Simulation summary

Q: What does PBEsol give for a neutral Ge-on-Si antisite (next to 1 Ge, 2 Si and 1 Sn) in Sn2GeSi5 (Pmm2) (32-atom cell)?
A: The average outward displacement of the defect's nearest neighbors is 0.040 Å and the maximum host-atom displacement Δr_max is 0.041 Å.

Task: estimate the PBEsol result for RuIr(10-10) surface (P-3m1) (9.4 Å film).
Answer: electronic DOS in a window of about ±0.2 eV centered on the Fermi energy 1.316 states/eV per atom